Crystal & Symmetry & System & Theory & Remark & Result \\
\hline
PbTe2Zn & R3m & -1% biaxial strain in the (0001) plane & SG4 & - & hole mass (harmonic mean over directions) 0.399 m_e \\
Sc2Se4SnTe & P1 & - & DFT (PBEsol) & - & hole mass (harmonic mean over directions) 0.984 m_e \\
SrZnO2 & R-3m & +1% biaxial strain in the (10-10) plane & DFT (PBEsol) & - & hole mass (harmonic mean over directions) 1.360 m_e; energy relative to the unstrained cell 1.484 meV/atom; mean in-plane stress, positive in tension 1.373 GPa \\
GeHfN2O & Cc & -1% biaxial strain in the (001) plane & DFT (r2SCAN) & - & hole mass (harmonic mean over directions) 2.548 m_e; energy relative to the unstrained cell 2.060 meV/atom; mean in-plane stress, positive in tension -1.713 GPa \\
GaLuO3 & Imma & - & DFT-LDA & doubtful & hole mass (harmonic mean over directions) 1.327 m_e \\
Ge2N2O & Cmc21 & +3.38% shear strain between [100] and [010] & DFT-LDA & doubtful & hole mass (harmonic mean over directions) 1.497 m_e \\
beta-O5V2 & P2_1/m & +3% uniaxial strain along [010] & rev-vdW-DF2 & - & hole mass (harmonic mean over directions) 2.435 m_e; energy relative to the unstrained cell 6.974 meV/atom; uniaxial stress, positive in tension 6.596 GPa \\
C8H18N2Te4 & C2/m & at 1 GPa & rev-vdW-DF2 & - & hole mass (harmonic mean over directions) 4.008 m_e \\